Computed values

1. tetragonal TaW₂Ga (P4/mmm, #123): DFT (PBEsol) theoretical energy gap 0.00 eV
2. ilmenite NaNbO₃: DD-r2SCANH theoretical energy gap 6.90 eV; vs experiment: NaNbO3 (Pbcm): band gap = 3.48 eV
3. rhombohedral ScCd₃AlO₆ (R3m, #160), at 4 gigapascals: HSE06 hybrid DFT theoretical energy gap 2.17 eV
4. elpasolite Cs₂NaLuF₆: r2SCAN meta-GGA theoretical energy gap 7.02 eV
5. rhombohedral Mg₂SeTe (R3̄m, #166), uniaxial [11̄00] strain of +1%, laterally clamped: LAK theoretical energy gap 0.99 eV
6. trigonal HfTi₄VN₆ (P3m1, #156): TPSS theoretical energy gap 0.00 eV
7. hexagonal NiAl₂ (P6̄2m, #189), cell parameters taken from IrAl₂: MS-B86bl theoretical energy gap 0.00 eV
8. triclinic SICl (P1, #1), cell parameters taken from SeICl: DD-RSH-CAM theoretical energy gap 3.23 eV
9. BaCrF6 (R-3m), at 12 GPa: HSEsol (remark: doubtful: the run may have ended in a false, metastable or unconverged electronic or spin state) theoretical energy gap 0.00 eV
10. monoclinic SrCaP (P2/m, #10): HSE06+D3(BJ) theoretical energy gap 0.00 eV
11. Ca3BN3 (P4/mmm): r2SCAN0 theoretical energy gap 2.25 eV
12. monoclinic C₂H₃AgClN (P2₁/m, #11), at 1.5 gigapascals: optB88-vdW theoretical energy gap 3.04 eV